{"compound": "AlGa₂Ni₃ (10-10) surface", "space_group": "P-3m1", "system": "film thickness 10.5 Å", "method": "r2SCAN+rVV10", "surface energy γ [J/m^2]": 2.0}
{"compound": "LaCsTe₂ (11-20) surface", "space_group": "R3m", "system": "film thickness 7.0 Å", "method": "SevenNet-0 (machine-learned potential)", "surface energy γ [J/m^2]": 0.4}
{"compound": "WTiO4", "space_group": "I-4m2", "system": "F substituting for O (next to 2 Ti and 1 W), 5% F", "method": "HSE06", "remark": "doubtful: the cell isn't fully relaxed", "mean density of states in a window of roughly ±0.4 eV centred on EF [states/eV per atom]": 0.139}
{"compound": "VBaAsO₆ (11-20) surface", "space_group": "P312", "system": "film thickness 10.0 Å", "method": "r²SCAN", "remark": "doubtful: the cell isn't fully relaxed", "valence band maximum below the vacuum level [eV]": 7.7}
{"compound": "ZrAg₂Sr₂Se₅", "space_group": "C2/m", "method": "OFR2", "calculated band gap [eV]": 0.3}
{"compound": "InSnSb2", "space_group": "R-3m", "method": "r2SCAN+SOC", "mean density of states in a window of roughly ±0.4 eV centred on EF [states/eV per atom]": 0.480}
{"compound": "Sn₂Ru₂Mg (100) surface", "space_group": "P4/mbm", "system": "film thickness 3.7 Å", "method": "HSE06", "remark": "doubtful", "mean density of states in a window of roughly ±0.2 eV centred on EF [states/eV per atom]": 0.426}
{"compound": "Ag₂La₂O₅ (100) surface", "space_group": "C2/m", "system": "film thickness 6.1 Å", "method": "r2SCAN+D3(BJ)", "surface energy γ [J/m^2]": 0.9}
{"compound": "Rh₅Ge₃", "system": "(100)-oriented film, thickness ≈ 14 Å, Pt substituted for the outermost Rh", "method": "optPBE-vdW", "work function [eV]": 5.0}
{"compound": "VK₂Br₆ (111) surface", "space_group": "Fm-3m", "system": "film thickness 11.7 Å", "method": "HSE06", "remark": "doubtful", "EA [eV]": 5.2}
{"compound": "Ir₆Nb₇", "space_group": "R-3m", "method": "r²SCAN", "enthalpy of formation [eV atom⁻¹]": -0.5}
{"compound": "chalcopyrite CdGeP₂", "experiment": "a = 5.741, c = 10.775 Å (chalcopyrite, 298 K)", "method": "r²SCAN", "cell parameter a [Å]": 5.764, "lattice parameter c [Å]": 10.82}
{"compound": "GaAuSe₂", "space_group": "P4₂/m", "system": "P at the Se position, sublattice concentration 1/16", "method": "AM05", "net magnetic moment of the simulation cell (spin only) [μ_B]": 1, "maximum local spin moment [μ_B]": 0.591}
{"compound": "Al₂Ga₃In₃P₈", "space_group": "P-4", "system": "neutral antisite P on the Ga sublattice (site 2 of 2), 32-atom supercell, referenced to the pure elements", "method": "MACE-MPA-0 (machine-learned potential)", "E_f [eV]": 2.1}
{"compound": "YLaAsSb", "space_group": "R3m", "method": "vdW-DF-cx", "mean density of states in a window of roughly ±0.2 eV centred on EF [states/eV per atom]": 0.147}
{"compound": "Ni₄Ti (110) surface", "space_group": "I4/m", "system": "film thickness 11.9 Å", "method": "LDA", "remark": "doubtful: it includes the strain energy of another functional's geometry", "surface energy γ [J/m^2]": 2.9}
{"compound": "Au₇Pd", "space_group": "Fm-3m", "method": "PBEsol", "mean density of states in a window of roughly ±0.4 eV centred on EF [states/eV per atom]": 0.280}
{"compound": "Pt₉Hf₂Sc", "space_group": "P4/mmm", "system": "neutral O at an interstitial site, supercell size: 24 atoms", "method": "HISS", "mean density of states in a window of roughly ±0.4 eV centred on EF [states/eV per atom]": 0.314}
{"compound": "Ga₂InP₂Sb (100) surface", "space_group": "Imm2", "system": "film thickness 8.1 Å", "method": "SevenNet-0 (machine-learned potential)", "surface energy γ [J/m^2]": 0.4}
{"compound": "In₃BP₄", "space_group": "Pmm2", "method": "r2SCAN+D3(BJ)", "hole conductivity effective mass (directional harmonic mean) [m0]": 0.175}
{"compound": "AlFe₂B₂ MAB phase", "system": "Ni at the Fe position, sublattice concentration 1/10", "method": "PBEsol", "substitution energy E_sub [eV]": 0.4}
{"compound": "Al₃TiZr₂", "space_group": "P6₃/mmc", "system": "neutral missing Ti atom, supercell size: 36 atoms", "method": "vdW-DF3-opt2", "remark": "doubtful: the average over energy may be far from the value at the Fermi level itself, and can even change the other way", "mean density of states in a window of roughly ±0.4 eV centred on EF [states/eV per atom]": 0.882}
{"compound": "Ru₂TaGe", "system": "(100)-oriented film, ≈8-Å-thick layer with the outermost Ru substituted by Os, indices in the ordered crystal's lattice basis", "method": "PBEsol", "mean density of states in a window of roughly ±0.2 eV centred on EF [states/eV per atom]": 0.663}
{"compound": "GaIn₇As₇Sb", "space_group": "Cm", "system": "neutral missing As atom (site 4 of 5), 32-atom supercell, referenced to the pure elements", "method": "PBEsol", "E_f [eV]": 2.3}
{"compound": "SnB2O3F2", "space_group": "P31m", "system": "sheet, 1 layer", "method": "HSE06+BSE", "electron–hole binding energy of the lowest direct excitonic state [eV]": 2.061, "first bright exciton energy EX [eV]": 3.149}
{"compound": "YPt2Cu2", "space_group": "I4/mmm", "system": "neutral Pt vacancy, 25-atom cell", "method": "r²SCAN", "average displacement of first-nearest-neighbor atoms away from the defect site [Å]": -0.055, "maximum change in position of a host atom [Å]": 0.106}
{"compound": "HgCdBe₆S₈", "space_group": "F-43m", "method": "PET-MAD-S 1.6 (machine-learned potential)", "G_VRH [GPa]": 39.23, "Hill Young's modulus EH [GPa]": 102.0, "highest Γ-point phonon frequency of the simulation cell [cm-1]": 569.9, "enthalpy of mixing ΔH_mix from the P-43m end members Be₃HgS₄ and Be₃CdS₄ [meV/atom]": -0.180, "Poisson's ratio (Hill)": 0.300, "isotropic aggregate VP [km s⁻¹]": 6.005}
{"compound": "Ga₇Te₁₀", "space_group": "R32", "system": "vanadium at the Te position (site 4 of 5), sublattice concentration 1/20", "method": "PBEsol", "net magnetic moment of the simulation cell (spin only) [μ_B]": 3, "maximum local spin moment [μ_B]": 2.063}
{"compound": "Ti₂CSb", "space_group": "R-3m", "method": "vdW-DF2", "mean density of states in a window of roughly ±0.4 eV centred on EF [states/eV per atom]": 0.841}
{"compound": "Al₂Cu₂AgPt₃", "space_group": "Pmmm", "system": "neutral antisite Al on the Cu sublattice, supercell size: 32 atoms", "method": "HISS", "mean density of states in a window of roughly ±0.4 eV centred on EF [states/eV per atom]": 0.189}
{"compound": "Cr₆Ta₇", "space_group": "R-3m", "method": "PBEsol", "remark": "without LO-TO splitting", "top zone-centre optical mode [cm-1]": 331}
{"compound": "ScYSe₂", "space_group": "R3m", "method": "LDA", "remark": "doubtful: it includes the strain energy of another functional's geometry", "enthalpy of formation [eV atom⁻¹]": -1.8}